DFT results

Within r²SCAN, chalcopyrite SnMgP<sub>2</sub> is found to have a Voigt–Reuss–Hill shear modulus of 29.85 GPa, a polycrystalline Young's modulus (Hill) of 77.39 GPa, an elastic stiffness constant C<sub>11</sub> of 89.54 GPa, an elastic stiffness constant C<sub>12</sub> of 49.12 GPa, an elastic stiffness constant C<sub>13</sub> of 51.63 GPa and an elastic stiffness constant C<sub>33</sub> of 86.32 GPa.
Within SevenNet-0 (machine-learned potential), Sc2HfO (P63/mmc) (remark: doubtful: it relaxed to a cell whose proportions differ from the given one's by over 8%) is found to have a Voigt–Reuss–Hill shear modulus of 17.52 GPa, a polycrystalline Young's modulus (Hill) of 50.59 GPa, an elastic stiffness constant C<sub>11</sub> of 236.5 GPa, an elastic stiffness constant C<sub>12</sub> of 217.8 GPa, an elastic stiffness constant C<sub>13</sub> of 81.19 GPa and an elastic stiffness constant C<sub>33</sub> of 184.8 GPa.